DFT results

crystal & symmetry & system & experimental value & method & remark & result \\
\hline
rhombohedral FePd & R-3m & (11-20) surface plane, 8.2-Å-thick slab & - & DFT-PBE & - & surface energy 1.65 J m⁻² \\
monoclinic Sc$_{2}$AlN$_{3}$ & C2/m & (100) surface plane, 13.8-Å-thick slab & - & DFT-r2SCAN & - & electron affinity 3.24 eV \\
Zn2SSe & P-4m2 & - & - & DFT-PBEsol & - & lattice parameter a 3.888 Å; c lattice constant 5.497 Å \\
alpha-cristobalite SiO2 & P41212 & (100) surface, 7.6 Å film & SiO2 (amorphous): ionisation energy = 9.4 eV & PW91 & - & E$_{vac}$ − E$_{VBM}$ 8.07 eV \\
VS2 & P-3m1 & sheet, 3 layers & - & DFT (LDA) & - & cleavage energy E$_{cl}$ 0.31 J m⁻² \\
tetragonal LaCuGa$_{3}$ & I4mm & neutral Ga$_\text{Cu}$, 25-atom simulation cell, with respect to the elemental phases & - & PET-OMAD-S (machine-learned potential) & - & energy of formation 0.12 eV \\
MgZnO2 & R-3m & (10-10) surface, 3.5 Å film & - & DFT-r2SCAN & - & E$_{vac}$ − E$_{VBM}$ 5.60 eV \\
CdHgGa2Al2Te8 & C2 & - & - & DFT-r2SCAN & doubtful: it includes the strain energy of another functional's geometry & HgGaAlTe$_{4}$–CdGaAlTe$_{4}$ mixing energy (I-4 endmembers as reference) -0.012 meV atom⁻¹ \\
TlAlPAs & P3m1 & (11-20) surface, 4.1 Å film & - & DFT-PBEsol & - & computed lowest direct bandgap 1.904 eV \\
cubic CaAu$_{5}$ & F-43m & neutral V$_\text{Au}$ (16-fold site), supercell of 24 atoms & - & DFT-PBEsol & - & density of electronic states g(E) within roughly 0.4 eV on either side of the Fermi level 0.295 states/eV per atom \\
TiSiC2 & R3m & (11-20) surface, 6.4 Å film & - & HSE03 & - & electron affinity 3.18 eV \\
orthorhombic YAlO$_{3}$ & Pnma & - & - & HSE06+D3(BJ)-ATM & - & computed maximum gap around the Fermi energy 7.359 eV; computed gap between the highest occupied and lowest unoccupied levels 7.359 eV \\